r²SCAN+SOC run on Zr₂Ag₂In₃Sn (Fmmm, No. 69) finished: calculated E_gap = 0.00 eV
r2SCAN run on Ga₂B₃NP₄ (R3m, No. 160) finished: calculated E_gap = 0.00 eV
rev-vdW-DF2 run on LiAsO2 (P4/nmm) finished: calculated E_gap = 0.92 eV
HSE06 run on Al₃Mo₂Cu (P4/mmm, No. 123), -2% biaxial strain in the (001) plane finished: calculated E_gap = 0.00 eV
rev-vdW-DF2 run on H₄CuO₂F₂ (C2/m, No. 12) finished: calculated E_gap = 0.49 eV
RS-DDH run on Cs₂SrF₄ (I4/mmm, No. 139) finished: calculated E_gap = 10.09 eV
LDA run on trinickel silicide (Pm3̄m, No. 221), +2.4% shear strain between [110] and [001] finished: calculated E_gap = 0.00 eV [expt.: unstrained Ni3Si (Pm-3m): band gap = 0 eV (metallic, no gap)]
HSE06 run on MnCu₅Sb (P4/mmm, No. 123) finished: calculated E_gap = 0.00 eV
HSE06+D3(BJ) run on C₄H₁₀N₂S₄ (P2₁/c, No. 14) finished: calculated E_gap = 1.33 eV
r2SCAN run on CrVZrN₃ (P3m1, No. 156), +0.75% biaxial strain in the (0001) plane finished: calculated E_gap = 0.00 eV
PBEsol run on CaEuFe4Si4 (Cmmm), -3% biaxial strain in the (010) plane, other dimensions held finished: calculated E_gap = 0.00 eV
r²SCAN+D3(BJ) run on Zr₃Se₂Te₄ (P3̄m1, No. 164), -0.75% biaxial strain in the (0001) plane finished: calculated E_gap = 0.00 eV
HISS run on ordered Hf₀.₅Zr₀.₅CuGa (P6̄m2, No. 187), P-6m2 order with 50% unlike pairs finished: calculated E_gap = 0.00 eV
LDA run on Zr5Ni4Al (P4/m), +0.8% uniaxial strain along [110] finished: calculated E_gap = 0.00 eV
r2SCAN run on ordered Hf₀.₅Zr₀.₅Sb₀.₅As₀.₅ (P6̄m2, No. 187) finished: calculated E_gap = 0.00 eV
HSE06 run on Hf₂MoSiC₄ (P3m1, No. 156), P3m1 order with 20% unlike pairs finished: calculated E_gap = 0.00 eV
r2SCAN run on La₂NiSnO₆ (P4/mmm, No. 123) finished: calculated E_gap = 0.38 eV
PBEsol run on FeSbO4 (I41md), +1.2% biaxial strain in the (001) plane (remark: doubtful: the gap is so narrow that the bands may be crossed or inverted) finished: calculated E_gap = 0.09 eV
B1WC run on InB₂N₃ (P6₃/m, No. 176) finished: calculated E_gap = 3.10 eV
HSE06 run on KNa₂AgO₂ (I4/mmm, No. 139) finished: calculated E_gap = 3.08 eV
HSE06@PBE run on CdInBr₃ (Pnma, No. 62), on the lattice of MgInBr3 finished: calculated E_gap = 2.38 eV
HSE06 run on ordered Mg₀.₄Zn₀.₆S₀.₄Se₀.₆ (Imm2, No. 44), +1% biaxial strain in the (010) plane finished: calculated E_gap = 2.87 eV
HSE06 run on YbHOSe (P2₁/m, No. 11) (remark: 4f levels left out) finished: calculated E_gap = 3.13 eV
HSE06 run on TaCo₂ (Fd3̄m, No. 227), at 12 GPa finished: calculated E_gap = 0.00 eV